DFT results

When the Ba_Hf-H_i complex in monoclinic HfO2 (No. 14) (charge 0, spin 1/2, about C1 symmetry, nucleus: O with 3 Hf at 2.05 to 2.12 Å, 2.65 Å from the atom with the most spin) is calculated with r2SCAN on HSE06 geometries (remark: this charge is never the stable one; in a test radical the isotropic part was over 25% off the all-electron value), the a_iso(¹⁷O) is -8.34 MHz and the axial component of the ¹⁷O hyperfine tensor, (A∥ − A_iso)/2 is -5.25 MHz. We ran DD-PBE0 on HSE06 geometries on the N_O-Zr_La complex in A-type La2O3 (charge +3, spin 1/2, on the O site with 4 La at a mean 2.39 Å, about C1 symmetry, nucleus: O with 1 Zr at 2.17 Å and 3 La at 2.38 to 2.47 Å, 2.81 Å from the atom with the most spin) and found that its a_iso(¹⁷O) is -6.77 MHz, its axial component of the ¹⁷O hyperfine tensor, (A∥ − A_iso)/2 is -3.61 MHz, its eQV_zz/h at the ¹⁷O nucleus is 1.03 MHz and its local spin population from Voronoi analysis is 0.021 electrons. When the Mg_Al-V_O complex in theta-Al2O3 (charge 0, spin 1/2, on the O site with 3 Al at a mean 1.83 Å and the Al site with 6 O at a mean 1.93 Å, about C1 symmetry, nucleus: O with 3 Al at 1.80 to 1.95 Å and 1 Mg at 2.10 Å, 4.24 Å from the atom with the most spin) is calculated with HSE (remark: this charge is never the stable one), the a_iso(¹⁷O) is -15.2 MHz, the axial component of the ¹⁷O hyperfine tensor, (A∥ − A_iso)/2 is -2.41 MHz, the eQV_zz/h at the ¹⁷O nucleus is -2.17 MHz, the EFG asymmetry (V_xx − V_yy)/V_zz is 0.72, the local spin population from Voronoi analysis is 0.017 electrons and the s-projected spin magnetization within the atom's PAW sphere is 0.002 electrons. We ran DD-PBE0 on HSE06 geometries on the N_O-Ta_Zr complex in monoclinic ZrO2 (No. 14) (charge +1, spin 1/2, on the O site with 3 Zr at a mean 2.09 Å, about C1 symmetry, nucleus: O with 3 Zr at 2.06 to 2.15 Å, 2.82 Å from the atom with the most spin) (remark: this charge is never the stable one) and found that its a_iso(¹⁷O) is -5.07 MHz, its axial component of the ¹⁷O hyperfine tensor, (A∥ − A_iso)/2 is -3.98 MHz, its eQV_zz/h at the ¹⁷O nucleus is 0.57 MHz and its local spin population from Voronoi analysis is 0.023 electrons. When Os_Sn in tetragonal rutile SnO2 (charge +3, spin 1/2, about D2h symmetry, nucleus: O with 1 Os at 1.89 Å and 2 Sn at 2.18 to 2.23 Å, 1.89 Å from the atom with the most spin, mean of 4 alike) is calculated with PBEsol on HSE06 geometries, the a_iso(¹⁷O) is -5.52 MHz, the axial component of the ¹⁷O hyperfine tensor, (A∥ − A_iso)/2 is -8.38 MHz, the eQV_zz/h at the ¹⁷O nucleus is -2.49 MHz and the local spin population from Voronoi analysis is 0.059 electrons. When N on O's site next to Ti on Mg's site in MgO (Fm-3m) (charge -1, spin 1, about C2 symmetry, nucleus: O with 5 Mg at 2.05 to 2.11 Å and 1 Ti at 2.20 Å, 2.2 Å from the atom with the most spin) is calculated with HSE, the a_iso(¹⁷O) is 0.57 MHz, the axial component of the ¹⁷O hyperfine tensor, (A∥ − A_iso)/2 is -1.59 MHz, the eQV_zz/h at the ¹⁷O nucleus is -0.51 MHz, the EFG asymmetry (V_xx − V_yy)/V_zz is 0.34, the local spin population from Voronoi analysis is 0.033 electrons and the N_p↑ − N_p↓ in the atom's PAW sphere is 0.005 electrons. When Ni_Ge in rutile GeO2 (No. 136) (charge -1, spin 1/2, about D2h symmetry, nucleus: O with 2 Ge at 1.85 to 1.88 Å and 1 Ni at 1.88 Å, 1.88 Å from the atom with the most spin, mean of 4 alike) is calculated with PBEsol on HSE06 geometries, the a_iso(¹⁷O) is -14.4 MHz, the axial component of the ¹⁷O hyperfine tensor, (A∥ − A_iso)/2 is -1.90 MHz, the eQV_zz/h at the ¹⁷O nucleus is 8.94 MHz and the local spin population from Voronoi analysis is 0.004 electrons. When the Al_Si-Na_i complex in alpha-quartz SiO2 (charge -1, spin 1/2, about C1 symmetry, nucleus: O with 2 Si at 1.59 to 1.71 Å, 1.71 Å from the atom with the most spin) is calculated with PBEsol on HSE06 geometries (remark: this charge is never the stable one), the a_iso(¹⁷O) is -140 MHz, the axial component of the ¹⁷O hyperfine tensor, (A∥ − A_iso)/2 is -13.2 MHz, the eQV_zz/h at the ¹⁷O nucleus is -4.12 MHz and the local spin population from Voronoi analysis is 0.109 electrons. When the Mg_Hf-Y_Hf complex in HfZrO4 (No. 7) (polar orthorhombic phase, Hf and Zr in alternate (001) planes, charge 0, spin 1/2, about C1 symmetry, nucleus: O with 2 Zr at 2.03 to 2.06 Å and 1 Y at 2.25 Å, 2.66 Å from the atom with the most spin) is calculated with PBEsol on HSE06 geometries (remark: a lower, rearranged state exists), the a_iso(¹⁷O) is -4.54 MHz, the axial component of the ¹⁷O hyperfine tensor, (A∥ − A_iso)/2 is -6.73 MHz, the eQV_zz/h at the ¹⁷O nucleus is 0.95 MHz and the local spin population from Voronoi analysis is 0.042 electrons. When Co_Hf in hafnon (HfSiO4) (charge -2, spin 3/2, about Cs symmetry, nucleus: O with 1 Si at 1.61 Å, 1 Hf at 2.16 Å and 1 Co at 2.19 Å, 2.19 Å from the atom with the most spin) is calculated with r2SCAN on HSE06 geometries (remark: in a test radical the isotropic part was over 25% off the all-electron value), the a_iso(¹⁷O) is -12.7 MHz and the axial component of the ¹⁷O hyperfine tensor, (A∥ − A_iso)/2 is -1.82 MHz. When Ga on Ti's site next to Ga on Ti's site in rutile TiO2 (P42/mnm) (charge -1, spin 1/2, about C2 symmetry, nucleus: O with 3 Ti at 1.94 to 2.00 Å, 2.74 Å from the atom with the most spin, mean of 4 alike) is calculated with HSE (remark: this charge is never the stable one), the a_iso(¹⁷O) is -3.09 MHz, the axial component of the ¹⁷O hyperfine tensor, (A∥ − A_iso)/2 is -3.41 MHz, the eQV_zz/h at the ¹⁷O nucleus is 1.86 MHz, the EFG asymmetry (V_xx − V_yy)/V_zz is 0.68, the local spin population from Voronoi analysis is 0.017 electrons and the s-projected spin magnetization within the atom's PAW sphere is 0.001 electrons. We ran r2SCAN on HSE06 geometries on a vacancy of O next to a vacancy of O in ZrSiO4 (I41/amd) (charge -3, spin 1/2, about C1 symmetry, nucleus: O with 1 Si at 1.71 Å and 2 Zr at 2.12 to 2.20 Å, 3.9 Å from the atom with the most spin) (remark: in a test radical the isotropic part was over 25% off the all-electron value) and found that its a_iso(¹⁷O) is 7.52 MHz and its axial component of the ¹⁷O hyperfine tensor, (A∥ − A_iso)/2 is -1.33 MHz. We ran DD-PBE0 on HSE06 geometries on Ca on Y's site next to F on O's site in cubic Y2O3 (Ia-3) (charge -1, spin 1/2, on the Y site with 6 O at a mean 2.28 Å, about C1 symmetry, nucleus: O with 4 Y at 2.21 to 2.28 Å, 2.25 Å from the atom with the most spin) and found that its a_iso(¹⁷O) is -14.8 MHz, its axial component of the ¹⁷O hyperfine tensor, (A∥ − A_iso)/2 is -3.68 MHz and its local spin population from Voronoi analysis is 0.068 electrons. We ran DD-PBE0 on HSE06 geometries on the Zn_In-Zr_In complex in bixbyite In2O3 (No. 206) (charge +1, spin 1/2, on the In site with 6 O at a mean 2.19 Å and the In site with 6 O at a mean 2.19 Å, about C1 symmetry, nucleus: O with 3 In at 2.17 to 2.27 Å, with the most spin) and found that its a_iso(¹⁷O) is -45.7 MHz, its axial component of the ¹⁷O hyperfine tensor, (A∥ − A_iso)/2 is -122 MHz, its eQV_zz/h at the ¹⁷O nucleus is -13.1 MHz and its local spin population from Voronoi analysis is 0.823 electrons. When K on Ga's site in β-Ga2O3 (C2/m) (charge +2, spin 2, on the Ga site with 4 O at a mean 1.84 Å, about C1 symmetry, nucleus: O with 3 Ga at 1.86 to 2.01 Å, 5.29 Å from the atom with the most spin) is calculated with PBEsol on HSE06 geometries (remark: a lower, rearranged state exists; the ground state is unsure), the a_iso(¹⁷O) is -7.73 MHz, the axial component of the ¹⁷O hyperfine tensor, (A∥ − A_iso)/2 is -15.2 MHz, the eQV_zz/h at the ¹⁷O nucleus is 2.88 MHz and the local spin population from Voronoi analysis is 0.383 electrons. We ran PBEsol on HSE06 geometries on the O_N-Zr_Al complex in AlN (charge +1, spin 1/2, about Cs symmetry, nucleus: O with 3 Al at 1.88 to 1.92 Å and 1 Zr at 2.20 Å, part of the defect, 2.2 Å from the atom with the most spin) and found that its a_iso(¹⁷O) is -7.37 MHz, its axial component of the ¹⁷O hyperfine tensor, (A∥ − A_iso)/2 is -5.87 MHz, its eQV_zz/h at the ¹⁷O nucleus is 1.41 MHz and its local spin population from Voronoi analysis is 0.067 electrons.